DFT results

amorphous InGaZnO$_{4}$, In atom (bonded to 6 O; 3.73 Å from the defect) at an O vacancy (charge +2; the missing O was bonded to 1 Ga and 2 Zn; nearest metals Zn at 2.0 Å, Zn at 2.0 Å, Ga at 2.6 Å, Ga at 2.9 Å and In at 3.7 Å) by r²SCAN (remark: such values missed their lab check, which had only other elements; a learned potential made the glass; includes a lasting rearrangement of the glass) → ¹¹⁵In NMR quadrupolar coupling parameter C_Q -305 MHz, quadrupolar asymmetry parameter η$_{Q}$ 0.66
F⁻ production by DEA to gas-phase WH$_{2}$F$_{4}$ with WH$_{2}$F$_{3}$ as the neutral fragment by B2GP-PLYP-D3(BJ)//ωB97X-D3(BJ) (remark: not checked against measurements) → thermochemical threshold E$_{th}$(0 K) 1.51 eV
H atom transfer from adsorbed CH$_{2}$C to the Al-terminated RuAl(100) surface, leaving CHC* by r2SCAN+rVV10//rev-vdW-DF2 (remark: not checked against measurements) → ΔE$_{rxn}$ (species adsorbed separately) 0.38 eV
reaction Ru(dmbd)* + O* → Ru(CH3C(CH)C(CH2)CH3)* + OH* on Ru(10-15), dmbd: 2,3-dimethylbutadiene by RPBE//rev-vdW-DF2 → E$_{act}$ vs. separately adsorbed reactants 1.46 eV
single cobalt adatom at the B-type step edge, with its triangular microfacet, on platinum (111) by transition-state theory on RPBE with PBEsol's prefactor (remark: the same calculation in r2SCAN+rVV10 missed its lab check on barriers) → edge-diffusion jump rate per path along the base of the step at 25 °C 5.4e+08 s⁻¹, edge-diffusion jump rate per path along the base of the step at 100 °C 2.7e+09 s⁻¹, edge-diffusion jump rate per path along the base of the step at 250 °C 1.6e+10 s⁻¹, edge-diffusion jump rate per path along the base of the step at 400 °C 4.5e+10 s⁻¹
Hf$_{0.5}$Zr$_{0.5}$O$_{2}$ (polar orthorhombic, No. 29) doped with Ga and V on 9.38% and 9.38% of the cation sites respectively, σ = 0, single SQS configuration, Hf$_{13}$Zr$_{13}$Ga$_{3}$V$_{3}$O$_{64}$ by PBEsol → mean static dielectric constant at fixed strain 32.6, static dielectric tensor component ε$_{11}$ at fixed strain, with 1 along the long axis a 30.0, ε$_{22}$^S (static) 33.2, clamped static relative permittivity along the polar axis c 34.7
*N$_{2}$H$_{4}$ → *NH$_{2}$NH + *H on Rh(111) predosed with chlorine to 6.0 atoms nm⁻², slab area 1.01 × 10⁻¹⁴ cm² per cell by harmonic transition-state theory on RPBE//rev-vdW-DF2 (remark: any barrier to entering the layer is left out) → log10 of the reactive uptake coefficient at 300 °C, excluding site blocking by the layer -7.9
an O vacancy in a stack of monoclinic HfO2(010) between W(110) electrodes with 5.6 more O per nm², 9.1 Å from the electrode's outer plane at interface 2, in the monoclinic HfO2, at a site bonded to 3 Hf, 9.4×10¹³ per cm² by LAK (remark: one site in one model; another charge is nearly as low) → q at E$_{F}$ of the electrode 1 e, number of electrons transferred from the defect to the electrode (Bader) 0.42
silicon (Si), substitutional Cd dopant, charge +1, spin 3/2, about Td symmetry, nucleus: Si with 4 Si at 2.35 to 2.36 Å, 9.73 Å from the atom with the most spin, mean of 12 alike by DD-PBE0 on HSE06 geometries (remark: the isotropic part lacks core polarization) → ²⁹Si a$_{iso}$ -0.27 MHz, anisotropic ²⁹Si hyperfine constant b (A∥ = a + 2b) -0.51 MHz
gaseous RuO3(NH2)(OH) by ωB97X-D3(BJ) (remark: a species has a lower, rearranged form) → electric dipole moment 2.05 D
HfCl4 adsorbed on bare Cu(100), coverage 0.99 per nm², intact by rev-vdW-DF2 (remark: the same calculation in r2SCAN+rVV10 missed its lab check) → energy of adsorption, negative when adsorption is favorable -1.14 eV
anatase TiO2 with 4 In for Ti and 2 O vacancies in 8 formula units, lowest arrangement found, stress-free, space group C2/m, the ideal anatase cell's axes a ≤ b by LDA (remark: the same calculation in PBEsol on the r2SCAN+rVV10 structure missed its lab check; the anatase cell is partly reconstructed) → electronic dielectric constant along a 4.42, relative permittivity at optical frequencies for E ∥ b 4.60, ε$_{∞}$ along c 4.71
polar orthorhombic (Pca21) HfO2 with Y on 6.25% of the cation sites, compensating vacancies on 1.56% of the O sites and uncompensated vacancies on 3.12% of the O sites, stress-free, one quasi-random Hf30Y2O61 cell, uniform polarization reversal with oxygen crossing the cation planes, through Pbcm by HSE06 on r2SCAN+rVV10 geometries (remark: an electronic state is unsure) → calculated band gap (at the transition state) 1.34 eV
bare Cu(111) versus methylated amorphous SiO2 (a model of SiOCH), with 2.8 Si-CH3 and 1.4 OH per nm², initial uptake of bis(cyclopentadienyl)dimethylhafnium with no inhibitor, precursor at 10 Pa by transition-state theory on r2SCAN+rVV10 (no better than guessing on published processes) (remark: this method missed its lab check on sticking probabilities; first steps on ideal surfaces, not a film's selectivity; one patch of a glass that a learned potential made; the limits are for a further step that takes 1 s or no time; the slab may have a lower form; this approach missed its lab check on selectivity; uptake on Cu(111) may be too high) → lower bound on the uptake rate on Cu(111) relative to that on SiOCH at 150 °C, as log10 -3.9, lower bound on the uptake rate on Cu(111) relative to that on SiOCH at 250 °C, as log10 -4.3, lower bound on the uptake rate on Cu(111) relative to that on SiOCH at 350 °C, as log10 -3.4, upper bound for the uptake rate on Cu(111) relative to that on SiOCH, as log10, at 150 °C 0.8, upper bound for the uptake rate on Cu(111) relative to that on SiOCH, as log10, at 250 °C 0.8, upper bound for the uptake rate on Cu(111) relative to that on SiOCH, as log10, at 350 °C 0.9
silicon dangling bond with two silicon back bonds and one oxygen back bond near the interface of lanthanum-doped HfO$_{2}$ on SiO$_{2}$/Si(001), 0.5 Å into the Si from interface 1, the upper (001) face of Si against SiO2, total charge 0, reaction: Si• + H2 → Si-H + H by r2SCAN+rVV10 (remark: one path at one site in one model; the released atom ends up bonded, not free; may include a change elsewhere in the stack; the same calculation in HSE06 missed its lab check) → initial-state energy relative to the isolated neutral dangling bond and gas-phase H$_{2}$ -0.15 eV, saddle-point energy relative to the neutral dangling bond and H$_{2}$ at infinite separation 0.79 eV, reaction energy from isolated reactants to isolated products 0.99 eV
gas-phase DEA channel Fe(CO)$_{3}$(PH$_{3}$) + e⁻ → Fe(CO)$_{2}$(PH$_{3}$)⁻ + CO by PBE0-D3(BJ)//ωB97X-D3(BJ) (remark: not checked against measurements; the double hybrid and the other functionals disagree; a ground state's spin is unsure) → thermochemical threshold E$_{th}$(0 K) 0.63 eV